Calculated properties

## PbSiTe3 in P-31m
HSEsol results
near-Fermi-level density of states (DOS, window half-width ≈ 0.4 eV): 0.414 states/eV per atom

## As1 Cl1 Hg3 I2 in Pm
PBEsol+SOC results
mean atomic volume: 32.3 Å^3/atom

## HgBe4Se2Te3 in R3m
SevenNet-0 (machine-learned potential) results
lowest zone-center optical phonon frequency (negative if imaginary): 16.57 cm⁻¹

## Ti2CrMn2Fe in C2/m, on the lattice of Zr2CrMn2Fe
r²SCAN results
remark: doubtful
average nearest-neighbor distance: 2.664 angstrom
⟨d⟩ from the Ti site to its 16 NNs: 3.043 angstrom

## Ni4W intermetallic in I4/m
r²SCAN results
theoretical density: 12.24 g/cm³
average nearest-neighbor distance: 2.509 angstrom
unit-cell edge length a: 5.684 angstrom
cell parameter along the c axis: 3.515 angstrom
⟨d⟩ from the Ni site to its 14 NNs: 2.664 angstrom
experiment: a = 5.73, c = 3.55 Å (body-centred tetragonal)

## IrGe (iridium germanide) in P4/nmm
HSE06 results
remark: doubtful: the cell is unstable against strain in DFT
single-crystal elastic constant C11: 187.9 GPa
single-crystal elastic constant C12: 280.1 GPa
single-crystal elastic constant C13: 157.1 GPa
single-crystal elastic constant C33: 311.2 GPa
single-crystal elastic constant C44: 49.65 GPa

## Zr2AuAg in P4/mmm, on the lattice of Zr2AuZn
HSE06 results
near-Fermi-level density of states (DOS, window half-width ≈ 0.2 eV): 0.945 states/eV per atom
mean Fermi speed: 5.267 10⁵ m/s

## MgSbSe2I in C2/m
PBEsol results
mh* (harmonic average over directions): 0.928 mₑ
Hill shear modulus: 20.96 GPa
aggregate Young's modulus Y (VRH): 52.25 GPa
Poisson's ratio (Hill): 0.246
isotropic aggregate VP: 3.418 km s⁻¹

## TaPt8 intermetallic in I4/mmm, +1.6% uniaxial strain along [100]
EAM (force field) results
remark: without LO-TO splitting
maximum zone-center phonon frequency (no LO-TO splitting): 144 cm⁻¹

## As1 Ga1 In3 P3 in Amm2, +1% biaxial strain in the (001) plane
GW (G₀W₀@r2SCAN) results
calculated minimum direct band gap: 1.163 eV

## InAlGa2P4 in Pmm2
TM results
mean atomic volume: 21.3 Å^3/atom

## Ag2GaAlO4 in P-3m1
PET-MAD-S 1.6 (machine-learned potential) results
remark: without LO-TO splitting
maximum zone-center phonon frequency (no LO-TO splitting): 741 cm⁻¹

## HfTe in P-6m2
r²SCAN results
near-Fermi-level density of states (DOS, window half-width ≈ 0.2 eV): 0.112 states/eV per atom

## Bi1 F6 K1 Na1 Rb1 in F-43m
N12-SX results
mean atomic volume: 18.1 Å^3/atom

## CsCaAs in P4/nmm
r²SCAN results
lowest zone-center optical phonon frequency (negative if imaginary): 46.22 cm⁻¹
directionally averaged lattice thermal conductivity κL at 300 K: 1.587 W/(m·K)
lattice thermal conductivity perpendicular to the c axis at 300 K: 2.026 W/(m·K)
c-axis κ_lat at 300 K: 0.710 W/(m·K)
average κL at 300 K (isotopically pure): 1.607 W/(m·K)

## BaSr2CaTe4 (barium strontium calcium telluride) in P2/m
PET-MAD-S 1.6+D3(BJ) (machine-learned potential) results
Hill shear modulus: 21.98 GPa
aggregate Young's modulus Y (VRH): 55.04 GPa
Poisson's ratio (Hill): 0.252
isotropic aggregate VP: 3.704 km s⁻¹
isotropic aggregate VS: 2.133 km s⁻¹
Debye temperature from elastic constants: 211.5 K